GGA-PBEsol gives a copper dopant on a palladium site in Y₂PdGa (No. 11) (on 1 of 8 sublattice sites) a ΔE_sub of 1.32 eV.
SevenNet-l3i5 (machine-learned potential) gives a selenium dopant on a phosphorus site (7-fold site) in Sc₂Ru₁₂P₇ (No. 174) (on 1 of 14 sublattice sites) a ΔE_sub of 1.42 eV.
optPBE-vdW gives Ta substituting for Hf (site 2 of 2) in Hf2ZrTi3N6 (P3m1) (1 in 8) (remark: doubtful: it includes the strain energy of another functional's geometry) a ΔE_sub of 1.12 eV.
r²SCAN predicts that W substituting for Ti in Mg2TiPd9 (P4/mmm) (1 in 4) (remark: doubtful) has a ΔE_sub of 2.08 eV.
HSE gives a nickel dopant on a palladium site (site 1 of 4) in Pd₉Al₂Bi (No. 123) (on 1 of 36 sublattice sites) a ΔE_sub of 0.84 eV.
LDA gives a platinum dopant on a nickel site (next to 12 Ni) in CrNi₃ (No. 123) (on 1 of 27 sublattice sites) (remark: doubtful: it includes the strain energy of another functional's geometry) a ΔE_sub of -0.16 eV.
GGA-PBEsol predicts that Co substituting for Cd in chalcopyrite CdSnAs2 (I-42d) (1 in 8) has a ΔE_sub of 0.91 eV.
HSE gives V substituting for W (next to 5 S and 1 Te) in a sheet of W2S3Te (1 in 12) a ΔE_sub of -0.19 eV.
optB88-vdW predicts that Pt substituting for Pd in Y3Ir2Pd (C2/m) (1 in 4) (remark: doubtful: it includes the strain energy of another functional's geometry) has a ΔE_sub of -0.62 eV.
r2SCAN+rVV10 predicts that As substituting for Se (site 2 of 3) in Pb3SnSSe3 (Pmm2) (1 in 12) (remark: doubtful: the cells may differ in a second way, such as a distortion that only some of them made, so their differences needn't come from the stated change) has a ΔE_sub of 1.16 eV.
r²SCAN gives a gallium dopant on an iron site in Fe₂Al₃Si (No. 227) (on 1 of 8 sublattice sites) a ΔE_sub of 1.47 eV.
r²SCAN gives Al substituting for V in tetragonal LaVO4 (I41/amd) (1 in 8) (remark: doubtful) a ΔE_sub of 5.08 eV.
LDA predicts that a silicon dopant on a tin site in ordered Sn₀.₂₅Ge₀.₇₅ (No. 166) (on 1 of 8 sublattice sites) has a ΔE_sub of 0.01 eV.
OFR2 gives a silver dopant on a platinum site in Pt₃In₂ (No. 194) (on 1 of 24 sublattice sites) (remark: doubtful: it includes the strain energy of another functional's geometry) a ΔE_sub of 0.78 eV.
GGA-PBEsol predicts that a palladium dopant on a nickel site in Rb₂Co₂NiS₄ (No. 69) (on 1 of 4 sublattice sites) has a ΔE_sub of 0.14 eV.
MACE-MPA-0 (machine-learned potential) gives a gallium dopant on a tin site in UAu₂Sn (No. 166) (on 1 of 8 sublattice sites) a ΔE_sub of 0.07 eV.
PET-OMAD-S (machine-learned potential) predicts that a rhodium dopant on an iridium site in CaIrO₃ (No. 182) (on 1 of 6 sublattice sites) has a ΔE_sub of -0.28 eV.
vdW-DF2 predicts that an yttrium dopant on a molybdenum site in 3R-MoS₂ (on 1 of 12 sublattice sites) (remark: doubtful: it includes the strain energy of another functional's geometry) has a ΔE_sub of -0.40 eV.
GGA-PBEsol gives In substituting for Au in BaAu3Ga2 (P6/mmm) (1 in 18) a ΔE_sub of 0.34 eV.
r²SCAN gives a sulfur dopant on a carbon site (6-fold site) in rhombohedral Al₄C₃ (No. 166) (on 1 of 21 sublattice sites) a ΔE_sub of 1.58 eV.
OFR2 gives a copper dopant on a magnesium site in MgGa₂Se₂Te₂ (No. 1) (on 1 of 5 sublattice sites) (remark: doubtful: it includes the strain energy of another functional's geometry) a ΔE_sub of 2.31 eV.
MS-PBEl predicts that a manganese dopant on a silicon site in chalcopyrite ZnSiP₂ (No. 122) (on 1 of 10 sublattice sites) (remark: doubtful: it includes the strain energy of another functional's geometry) has a ΔE_sub of 1.49 eV.
GGA-PBEsol gives an arsenic dopant on a nitrogen site in MgGeN₂ (No. 122) (on 1 of 20 sublattice sites) a ΔE_sub of 2.92 eV.
LDA gives a ruthenium dopant on a silver site in L12 Ag₃In (on 1 of 24 sublattice sites) (remark: doubtful: it includes the strain energy of another functional's geometry) a ΔE_sub of 1.14 eV.